With r2SCAN, we obtain for Au2 La1 Y1 [P4/mmm] a small-sphere absorption in water over the 400–700 nm range of 31 μm²/μm³ and a small-sphere absorption in water over the 700–1350 nm range of 7.2 μm²/μm³. Calculations on Al1 Ir3 La2 Si4 [P-4m2] with r2SCAN yield a small-sphere absorption in water over the 400–700 nm range of 19 μm²/μm³ and a small-sphere absorption in water over the 700–1350 nm range of 6.2 μm²/μm³. With r2SCAN, we obtain for B2 Sn1 Ta3 [P63/mmc] a small-sphere absorption in water over the 400–700 nm range of 13 μm²/μm³ and a small-sphere absorption in water over the 700–1350 nm range of 5.3 μm²/μm³. With r2SCAN, we obtain for YNi4Ga8 [I4/mmm] a small-sphere absorption in water over the 400–700 nm range of 13 μm²/μm³ and a small-sphere absorption in water over the 700–1350 nm range of 5.2 μm²/μm³. With r2SCAN, we obtain for Mg5PtAg4 [P4/mmm] a small-sphere absorption in water over the 400–700 nm range of 15 μm²/μm³ and a small-sphere absorption in water over the 700–1350 nm range of 2.3 μm²/μm³. With r²SCAN+U, we obtain for Ce1 O4 Pu2 [Fd-3m] a small-sphere absorption in water over the 400–700 nm range of 15 μm²/μm³ and a small-sphere absorption in water over the 700–1350 nm range of 13 μm²/μm³. Calculations on Ag2 Al1 Ga1 [Pmm2] with r2SCAN yield a small-sphere absorption in water over the 400–700 nm range of 8.6 μm²/μm³ and a small-sphere absorption in water over the 700–1350 nm range of 2.7 μm²/μm³. With r2SCAN, we obtain for Rh6Al2B [Fm-3m] a small-sphere absorption in water over the 400–700 nm range of 14 μm²/μm³ and a small-sphere absorption in water over the 700–1350 nm range of 4.7 μm²/μm³. With r2SCAN, we obtain for Fe2 Ge1 Mn2 Si1 Ti2 [P-4m2] a small-sphere absorption in water over the 400–700 nm range of 12 μm²/μm³ and a small-sphere absorption in water over the 700–1350 nm range of 4.4 μm²/μm³. Calculations on Al3 Au1 Zr12 [P4/mmm] with r2SCAN yield a small-sphere absorption in water over the 400–700 nm range of 15 μm²/μm³ and a small-sphere absorption in water over the 700–1350 nm range of 3.9 μm²/μm³. Calculations on Ca2Pt2ZnAl [Ibam] with r2SCAN yield a small-sphere absorption in water over the 400–700 nm range of 27 μm²/μm³ and a small-sphere absorption in water over the 700–1350 nm range of 4.3 μm²/μm³. Calculations on Ba1 Cu3 Ge2 [C2/m] with r2SCAN yield a small-sphere absorption in water over the 400–700 nm range of 20 μm²/μm³ and a small-sphere absorption in water over the 700–1350 nm range of 5.9 μm²/μm³.